formula & case & method & remark & result \\
\hline
layer of adsorbed SiH₃ on Mo/Si-terminated tetragonal MoSi₂(110) & 1.25 nm² of surface per periodic cell & RPBE//rev-vdW-DF2 & not checked against measurements & average formation energy per adsorbate at a coverage of 0.8 nm⁻², relative to gas-phase SiH₄ and H₂ -0.51 eV; average formation energy per adsorbate at a coverage of 2.4 nm⁻², relative to gas-phase SiH₄ and H₂ -0.50 eV; average formation energy per adsorbate at a coverage of 3.2 nm⁻², relative to gas-phase SiH₄ and H₂ -0.49 eV; average formation energy per adsorbate at a coverage of 4.0 nm⁻², relative to gas-phase SiH₄ and H₂ -0.49 eV; average formation energy per adsorbate at a coverage of 4.8 nm⁻², relative to gas-phase SiH₄ and H₂ -0.41 eV; average formation energy per adsorbate at a coverage of 5.6 nm⁻², relative to gas-phase SiH₄ and H₂ -0.36 eV \\
H-covered tetragonal WSi₂(112) surface with Si termination (atomic H adlayer) & 1.24 nm² of surface per periodic cell & optB88-vdW//rev-vdW-DF2 & not checked against measurements & average formation energy per adsorbate at a coverage of 0.8 nm⁻², relative to gas-phase H₂ -0.58 eV; average formation energy per adsorbate at a coverage of 2.4 nm⁻², relative to gas-phase H₂ -0.55 eV; average formation energy per adsorbate at a coverage of 4.8 nm⁻², relative to gas-phase H₂ -0.47 eV; average formation energy per adsorbate at a coverage of 7.2 nm⁻², relative to gas-phase H₂ -0.42 eV; average formation energy per adsorbate at a coverage of 9.6 nm⁻², relative to gas-phase H₂ -0.40 eV; average formation energy per adsorbate at a coverage of 12.1 nm⁻², relative to gas-phase H₂ -0.27 eV \\